DFT results

AlIn₂Zr₃ (space group P4/mmm), thallium substituting for aluminum, 1 out of 4; PBEsol; DOS near EF (about ±0.4 eV) 0.683 states/eV per atom
ordered Ta₁.₅Nb₁.₅WC₂ (space group P3m1), neutral carbon vacancy (next to 6 Ta), 48-atom simulation cell; BEEF-vdW; DOS near EF (about ±0.4 eV) 0.437 states/eV per atom
tetragonal YC₂ (space group I4/mmm), germanium substituting for carbon, 1 out of 16; optB88-vdW; DOS near EF (about ±0.4 eV) 0.274 states/eV per atom
SnSi3CGe3 (space group Pmm2), Al substituting for Si (next to 2 C), 16.7% Al; r²SCAN+D3(BJ); DOS near EF (about ±0.4 eV) 0.131 states/eV per atom
TiMnRh2 (space group P4/mmm), Ni substituting for Mn, 1 in 8; PBEsol; DOS near EF (about ±0.4 eV) 0.651 states/eV per atom; spin polarization ratio near the Fermi energy 9.09 %; total spin moment ms of the cell 33.94 μ_B; max. atomic spin moment ms 3.821 μ_B
HfScSb (space group P4/nmm), tin substituting for antimony, 1 out of 8; r²SCAN+SOC; DOS near EF (about ±0.4 eV) 0.728 states/eV per atom
PtRh₂Sc₃ (space group P4/mmm), titanium substituting for scandium (next to 4 Pt and 4 Rh), x_Ti = 3.7%; PBEsol; DOS near EF (about ±0.4 eV) 0.593 states/eV per atom
Al₄TaTi₃ (space group P4/mmm), gallium substituting for aluminum (next to 4 Al and 8 Ti), 1 out of 16; r²SCAN-L; DOS near EF (about ±0.4 eV) 0.752 states/eV per atom
ZnLa₂O₂ (space group I4/mmm), neutral oxygen vacancy, 25-atom simulation cell; r²SCAN; DOS near EF (about ±0.4 eV) 0.566 states/eV per atom
PtTi₂Ge₂ (space group P4/mbm); r²SCAN+SOC; DOS near EF (about ±0.4 eV) 0.651 states/eV per atom
MoNb₁₄Ta (space group P4/mmm), neutral niobium vacancy (site 4 of 5), 32-atom simulation cell; r²SCAN+SOC; DOS near EF (about ±0.4 eV) 1.184 states/eV per atom
InTl₂Fr (space group P2₁/m), neutral thallium vacancy (site 2 of 2), 32-atom simulation cell; r²SCAN; DOS near EF (about ±0.4 eV) 0.442 states/eV per atom